* Mg₃Zr₂S₅ (space group P6₃/mmc, No. 194): r²SCAN D_calc 3.91 g/cm^3, E_hull (compound itself excluded from the hull) 41 meV/atom, cohesive energy (E_coh) 4.84 eV per atom, Fermi-level density of states 0.03 per eV per atom
* lithium tungsten oxide-II: r²SCAN D_calc 5.83 g/cm^3, E_hull (compound itself excluded from the hull) -29 meV/atom, cohesive energy (E_coh) 5.63 eV per atom